First-principles data

| formula | symmetry | theory | result |
|---|---|---|---|
| FeCo₃Ni₄ | Immm, no. 71 | GGA-PBEsol | density of states N(E) averaged over approximately EF ± 0.2 eV 1.100 states/eV per atom; spin polarization around the Fermi energy -67.07 %; largest single-site spin moment (m_max) 2.549 Bohr magnetons |
| Ni2Ir4GaAl | P4/mmm | GGA-PBEsol | calculated band gap Eg 0.00 eV |